Crystal & Space group & Case & Theory & Remark & Formation energy [eV] \\
\hline
Zn$_2$Cr$_3$GaSe$_8$ & R$\bar{3}$m & neutral missing selenium atom (next to 2 Cr, 1 Ga and 1 Zn), 28-atom supercell, referenced to the pure elements & HSE06 & not the ground state; doubtful: it includes the strain energy of another functional's geometry & 2.7 \\
BaPtGa$_3$ & I4mm & neutral gallium antisite on the platinum site, 25-atom supercell, referenced to the pure elements & GGA-PBEsol & - & 0.8 \\